1. clean Cu(111) surface, C atom (bonded to 3 H, and to 3 Cu of the surface) of intact adsorbed CH3, adsorbate coverage of 1.14 per nm²: r2SCAN ΔSCF on r2SCAN+rVV10 geometries (remark: not checked against measurements) C 1s binding energy shift relative to C bonded to 4 H in gas-phase CH4, with the work function of the adsorbate-free surface added -2.38 eV, C 1s BE shift due to initial-state effects, relative to C with bonds to 4 H in CH4 vapor, with the adsorbate-free surface's WF added 1.75 eV, screening contribution ΔE_scr to the C 1s XPS shift from C with 4 H nearest neighbours in CH4 vapour, after adding the surface's pre-adsorption work function -4.13 eV
2. an interstitial N2 molecule in amorphous In-Ga-Zn oxide (In:Ga:Zn = 1:3:2), at a site beside a void where it rests at charge 0 as an N2 molecule, with N bonded to no metal, and N bonded to no metal, Fermi level at the conduction band minimum, against N2 gas: HSE06 (relaxed in HSE06) (remark: a learned potential made the glass; not checked against measurements; without dispersion; one site in one model) E_form, charge state 0 1.21 eV
3. bare a-Al2O3 surface, surface Al atom (bonded to 3 O, and to S of the adsorbate; 0.2 Å below the adsorbate-free surface's top heavy atom) beside intact adsorbed H2S, adsorbate coverage of 0.90 per nm²: PBEsol ΔSCF on r2SCAN+rVV10 geometries (remark: its lab check passed, but had no case like this; one small patch, and a learned potential made the glass; at best metastable, as a reacted form is lower) binding energy offset of the aluminum 2p3/2 photoemission peak from the substrate's own peak -0.48 eV
4. amorphous In-Ga-Zn-O (In:Ga:Zn = 3:2:1), H atom (neighbours In at 1.87 Å (which has 5 O), In at 2.00 Å (5 O); nearest O at 2.47 and 2.51 Å) at interstitial H (charge -1; as H on metal; nearest metals In at 1.9 Å, In at 2.0 Å, Ga at 2.8 Å, Ga at 3.0 Å and In at 3.5 Å): LAK on r2SCAN geometries (remark: such values missed their lab check, which had only other elements; a learned potential made the glass; the structure isn't a minimum in HSE06; usually not the lowest form at this charge) electric quadrupole coupling constant C_Q of the ²H nucleus 0.039 MHz, asymmetry parameter of the nuclear quadrupole interaction 0.74
5. the reaction cyclo[CH(CH2CH3)CH2CH2CH2CH2]* → cyclo[C(CH2CH3)CH2CH2CH2CH2]* + H* on Ir(111): harmonic transition-state theory on RPBE//rev-vdW-DF2 (remark: further bonds break past the saddle; the reactant is unbound in this method, so this means little) decadic logarithm of the forward rate coefficient in s⁻¹ at 200 °C 6.4, decadic logarithm of the forward rate coefficient in s⁻¹ at 300 °C 7.5, decadic logarithm of the forward rate coefficient in s⁻¹ at 400 °C 8.3
6. (110) surface of molybdenum with a 2×1 superstructure of oxygen in threefold hollows at half-monolayer coverage, intact adsorbed acetylacetone (enol), adsorbate coverage of 0.89 per nm²: r2SCAN on r2SCAN+rVV10 geometries (remark: at best metastable, as a reacted form is lower) Φ_(surface+adsorbate) 3.73 eV
7. a-In-Zn-O (cation ratio In:Zn = 1:1), O atom (bonded to 2 In and 1 Zn at 2.07 to 2.27 Å), defect-free, melt-quenched sample 3: LAK on r2SCAN geometries (remark: such values missed their lab check; a learned potential made the glass; the sign means little, as η is near 1) C_Q(¹⁷O) -3.42 MHz
8. InGaZnO4 (amorphous, quench rate = 3 K/ps), H atom (of a hydroxyl; nearest O at 0.976 and 1.93 Å; its O has In at 2.22 Å (which has 6 O), In at 2.25 Å (6 O), Zn at 2.32 Å (5 O)) at interstitial H (charge +1; as a hydroxyl; nearest metals Zn at 2.3 Å, In at 2.7 Å, In at 2.7 Å, In at 2.8 Å and Zn at 3.0 Å): LAK on r2SCAN geometries (remark: such values missed their lab check, which had only other elements; a learned potential made the glass) electric quadrupole coupling constant C_Q of the ²H nucleus 0.266 MHz, asymmetry parameter of the nuclear quadrupole interaction 0.01